We ran DD-RSH-CAM on interstitial Cr in monoclinic As2Se3 in P21/c (remark: the guest may have taken a host atom's site) and found that its shortest Cr–Se bond length, q = -2 is 2.52 angstrom.